Calculated properties

| formula | case | functional | remark | mean F-Ti ICOHP (added F bonded to 2 Ti) [eV] | mean F-Ti bond order ICOBI (added F bonded to 2 Ti) |
|---|---|---|---|---|---|
| fluorinated anatase TiO$_2$(001) (4.7 nm⁻² terminal F) after O→F exchange of 4.7 O nm⁻², 2 F per O | 1.28 nm² cell | r2SCAN+rVV10 | a rebuilt layer, which a real surface needn't reach; from a provisional projection | -3.37 | 0.39 |